gas-phase reaction ReCp(CO)2(thf) → ReCp(CO)(thf) + CO, thf: tetrahydrofuran by PBE0-D3(BJ) (remark: not checked against measurements) -> BDE_298 272.2 kJ mol⁻¹, ΔS$_{rxn}$ at 298 K and 1 bar 157 J/(mol K)
gas-phase reaction Nb(SiH3)Cl4 → NbCl4 + SiH3 by ωB97M(2)//PBE0-D3(BJ) (remark: not checked against measurements) -> BDE_298 145.1 kJ mol⁻¹
gas-phase reaction GeF(OH)3 → Ge(OH)3 + F by r²SCAN-D4//PBE0-D3(BJ) -> BDE_298 521.8 kJ mol⁻¹
gas-phase reaction Ir(OAc)3 → Ir(OAc)2 + OAc by ωB97M(2)//PBE0-D3(BJ) (remark: not checked against measurements) -> BDE_298 339.8 kJ mol⁻¹
the gas-phase reaction SiH3Br → SiH3 + Br by PBE0-D3(BJ) -> BDE_298 376.2 kJ mol⁻¹, ΔS$_{rxn}$ at 298 K and 1 bar 129 J/(mol K)
gas-phase reaction SnMe3 → SnMe2 + Me by ωB97M-V//PBE0-D3(BJ) -> BDE_298 168.3 kJ mol⁻¹, reaction Gibbs free energy at 298 K and 1 bar 125 kJ mol⁻¹, reaction Gibbs free energy at 500 K and 1 bar 94 kJ mol⁻¹, reaction Gibbs free energy at 700 K and 1 bar 63 kJ mol⁻¹
gas-phase reaction Sb(SH)3 → Sb(SH)2 + SH by ωB97M(2)//PBE0-D3(BJ) (remark: not checked against measurements) -> BDE_298 251.9 kJ mol⁻¹
gas-phase reaction LaCl3(C2H4) → LaCl3 + C2H4 by PBE0-D3(BJ) (remark: not checked against measurements) -> BDE_298 60.3 kJ mol⁻¹, ΔS$_{rxn}$ at 298 K and 1 bar 112 J/(mol K)
the gas-phase reaction MoCl5(PH3) → MoCl5 + PH3 by r²SCAN-D4//PBE0-D3(BJ) (remark: this method missed its lab check) -> BDE_298 56.6 kJ mol⁻¹
gas-phase reaction SnMe3Cl → SnMe2Cl + Me by r²SCAN-D4//PBE0-D3(BJ) -> BDE_298 261.8 kJ mol⁻¹
gas-phase reaction Cr(CO)6 → Cr(CO)5 + CO by r²SCAN-D4//PBE0-D3(BJ) (remark: this method missed its lab check) -> BDE_298 187.8 kJ mol⁻¹
gas-phase reaction TaF5(thf) → TaF5 + THF, thf: tetrahydrofuran by PBE0-D3(BJ) (remark: not checked against measurements) -> BDE_298 112.0 kJ mol⁻¹, ΔS$_{rxn}$ at 298 K and 1 bar 166 J/(mol K)
gas-phase reaction Al(SiH3)Cl2 → AlCl2 + SiH3 by r²SCAN-D4//PBE0-D3(BJ) (remark: not checked against measurements) -> BDE_298 271.6 kJ mol⁻¹
gas-phase reaction Mg(nacnac)2 → Mg(nacnac) + nacnac, nacnac: N,N'-dimethyl-2,4-pentanediiminato by PBE0-D3(BJ) (remark: not checked against measurements) -> BDE_298 447.9 kJ mol⁻¹, ΔS$_{rxn}$ at 298 K and 1 bar 219 J/(mol K)
gas-phase reaction Zn(thd)2 → Zn(thd) + thd, thd: 2,2,6,6-tetramethyl-3,5-heptanedionato by ωB97M(2)//PBE0-D3(BJ) (remark: not checked against measurements) -> BDE_298 431.3 kJ mol⁻¹
gas-phase reaction SnFCl3 → SnCl3 + F by ωB97M(2)//PBE0-D3(BJ) -> BDE_298 455.6 kJ mol⁻¹